Computed values

With DFT (PBEsol), we obtain for polar orthorhombic (Pca21) Hf0.5Zr0.5O2 with Sc on 12.5% of the cation sites and Mo on 6.25% of the cation sites (stress-free, one quasi-random Hf13Zr13Sc4Mo2O64 cell, uniform polarization reversal with oxygen crossing the cation planes, through Pbcm) (remark: the same calculation in r2SCAN+rVV10 missed its lab check; real films switch at far lower fields) an intrinsic coercive field from the maximum slope of the switching path, forward of 17.1 MV/cm and an intrinsic coercive field from the maximum slope of the switching path, backward of 16.6 MV/cm.